AlAs2GaLa12 (space group I4/mmm, no. 139)
functional: DFT (LDA)
remark: doubtful: it includes the strain energy of another functional's geometry
mixing energy relative to La6GaAs and La6AlAs in the P4/mmm structure: 0.334 meV atom⁻¹